Simulation summary

With B3LYP-D4/C-PCM with no outer waters, we obtain for [Pd(C2O4)2]²⁻(aq) (square planar, singlet, ligand bound by 4 carboxyl O; ligand, in any protonation state: oxalate) a length of the bond between Pd and the carboxyl O of the ligand of 2.024 Å.